DFT results

Q: What does HSE06-D3(BJ)//r2SCAN+rVV10 give for MoOCl4 adsorbed on a full inhibitor layer of butylphosphonic acid (bound by BuPO3H2 + OH* → PC4H10O3* + H2O; 3.4 per nm²), less one molecule per cell, on OH-terminated amorphous SiO2 (4.1 OH nm⁻²) (1.45 nm² cell) (remark: not checked against measurements; one patch of a glass that a learned potential made; the slab has a lower form)?
A: The molecular adsorption energy (negative if bound) is -1.48 eV.